rev-vdW-DF2//r2SCAN+rVV10 predicts that the reaction MoCl5 → MoCl4* + Cl* at a full inhibitor layer of iodoethane (bound by EtI → C2H5* + I*; 1.7 per nm²), less one molecule per cell, on clean TiN (100) facet (1.78 nm² cell) (remark: not checked against measurements; an unconfirmed saddle; its electronic state is in doubt; the inhibitors move aside, over an unknown barrier) has an apparent activation energy relative to the separated reactants of -4.43 eV, an Ea from the adsorbed state of 1.00 eV and a TS energy on the inhibited surface relative to that on the uninhibited surface, each at its best site of 0.39 eV.
transition-state theory on optB88-vdW//r2SCAN+rVV10 predicts that tris(methylcyclopentadienyl)yttrium adsorbed on OH-terminated amorphous HfO2 (6.7 OH nm⁻²) (1.19 nm² cell) (remark: not checked against measurements; crowded by its periodic images; one patch of a glass that a learned potential made) has an Arrhenius activation energy for molecular desorption (250 °C) of 1.53 eV, a base-10 logarithm of the rate constant for desorption of the intact molecule in s⁻¹ at 150 °C of 1.5, a base-10 logarithm of the rate constant for desorption of the intact molecule in s⁻¹ at 250 °C of 5.0, a base-10 logarithm of the rate constant for desorption of the intact molecule in s⁻¹ at 350 °C of 7.3 and a base-10 logarithm of the rate constant for desorption of the intact molecule in s⁻¹ at 450 °C of 9.0.
transition-state theory on r2SCAN+rVV10 gives tris(methylcyclopentadienyl)yttrium adsorbed on a full inhibitor layer of (dimethylamino)trimethylsilane (bound by SiMe3(NMe2) + H* → SiC3H9* + C2H7N; 2.8 per nm²), less one molecule per cell, on OH-terminated amorphous SiO2 (4.1 OH nm⁻²) (1.45 nm² cell) (remark: not checked against measurements; one patch of a glass that a learned potential made; the slab has a lower form; with estimated vibrations) an Arrhenius activation energy for molecular desorption (250 °C) of 0.82 eV, a log10 of the pre-exponential factor for molecular desorption in s⁻¹ at 250 °C of 18.2, a base-10 logarithm of the rate constant for desorption of the intact molecule in s⁻¹ at 150 °C of 8.4, a base-10 logarithm of the rate constant for desorption of the intact molecule in s⁻¹ at 250 °C of 10.3 and a base-10 logarithm of the rate constant for desorption of the intact molecule in s⁻¹ at 350 °C of 11.6.
transition-state theory on rev-vdW-DF2//r2SCAN+rVV10 predicts that the reaction MoO2Cl2 → MoO2Cl* + Cl* at a full inhibitor layer of (dimethylamino)trimethylsilane (bound by SiMe3(NMe2) → SiC3H9* + C2H6N*; 1.2 per nm²) on W(110)-(2×1)-O (0.5 ML, threefold hollow sites) (1.70 nm² cell, gas at 10 Pa) (remark: not checked against measurements; an unconfirmed saddle; the product can fall back, so it assumes a further step that takes 1 s; with estimated vibrations) has a log10 of the net turnover frequency in s⁻¹ at 250 °C, neglecting competing reactions of 2.1, a log10 of the net turnover frequency in s⁻¹ at 400 °C, neglecting competing reactions of -0.1 and a log10 of the net turnover frequency in s⁻¹ at 550 °C, neglecting competing reactions of -2.6.